tetragonal MgCu2SiS4 (I-42m), +1.5% biaxial strain in the (001) plane | PBEsol | static relative permittivity: 9.3
tetragonal Be2Zn3S4Se (I-4m2), +2.4% shear strain between [100] and [001] | r2SCAN | static relative permittivity: 8.2
AlNbO4 (Pnc2) | r2SCAN | static relative permittivity: 22.8 [lab value: AlNbO4 (C2/m): static permittivity 12 (ceramic, at microwave frequency)]
tetragonal Be2SnSiAs4 (I-4) | PBEsol (remark: doubtful) | static relative permittivity: 13.8
rock-salt SrS (Fm-3m) | PBEsol | static relative permittivity: 11.5 [lab value: static permittivity 9.4]
Lu2Y2GaN5 (R-3m), on the lattice of Lu2In2GaN5 | r2SCAN | static relative permittivity: 44.8
delafossite YCuO2 (R-3m), +1% biaxial strain in the (11-20) plane | PBEsol | static relative permittivity: 11.3
Al5As2P3 (R3m), -0.75% biaxial strain in the (0001) plane | PBEsol | static relative permittivity: 10.8
rhombohedral Sc2LuAlO6 (R-3) | PBEsol | static relative permittivity: 16.0
orthorhombic Ba2SrCaTe4 (Cmmm) | PBEsol | static relative permittivity: 14.7
B3 aluminum phosphide, +3% biaxial strain in the (111) plane | r2SCAN | static relative permittivity: 9.8 [lab value: unstrained AlP (zincblende, F-43m): static permittivity 9.8 (298 K)]
tetragonal Ca2MoSeO8 (I-4) | PBEsol | static relative permittivity: 10.9
trigonal SrAg2S2 (P-3m1) | PBEsol (remark: doubtful) | static relative permittivity: 15.0
RbClF (I4/mmm) | PBEsol | static relative permittivity: 8.5
tetragonal Cs2GeF2Cl4 (I4/mmm) | r2SCAN | static relative permittivity: 5.8
hexagonal Ca2NI (P6_3/mmc) | r2SCAN | static relative permittivity: 13.6
monoclinic CaMg2Ga2N4 (Cm) | r2SCAN | static relative permittivity: 16.5
tetragonal Rb2SeCl4Br2 (I4/mmm) | PBEsol+D3(BJ)-ATM | static relative permittivity: 8.4
tetragonal Cs2MgI2Cl2 (I4/mmm), -1.5% uniaxial strain along [100] | r2SCAN+D3(BJ)-ATM | static relative permittivity: 11.5
triclinic Au2ZnGeTe2Se2 (P1) | PBEsol (remark: doubtful) | static relative permittivity: 15.9
monoclinic BaNa2HfSe3S (Cm) | r2SCAN | static relative permittivity: 11.7
monoclinic LaBrI2 (P2_1/m) | r2SCAN+D3(BJ) | static relative permittivity: 10.0
zinc blende ZnSe (F-43m) | PBEsol (remark: doubtful) | static relative permittivity: 10.3 [lab value: static permittivity 8.7]
Ti2Pt2GeSi (R3m) | r2SCAN | static relative permittivity: 22.0
CdGeTeO6 (P312) | PBEsol | static relative permittivity: 11.3
monoclinic La2Hf2O7 (lanthanum hafnate) (C2/m) | r2SCAN | static relative permittivity: 11.0 [lab value: La2Hf2O7 (amorphous): static permittivity 18 (approximate, MBD film on Si)]
hexagonal AgAlSe2 (silver aluminium selenide) (P6_3/mmc) | r2SCAN+D3(BJ)-ATM | static relative permittivity: 9.9
tetragonal BeCd2HgTe4 (I-42m) | PBEsol (remark: doubtful) | static relative permittivity: 14.0
RbCsSc2Se4 (P-6m2) | PBEsol | static relative permittivity: 15.2
orthorhombic Na4KI5 (Immm) | PBEsol | static relative permittivity: 7.8
Zn4SSe2Te (I-42m) | r2SCAN | static relative permittivity: 9.7
La4SeS3F4 (Fmm2) | r2SCAN | static relative permittivity: 18.3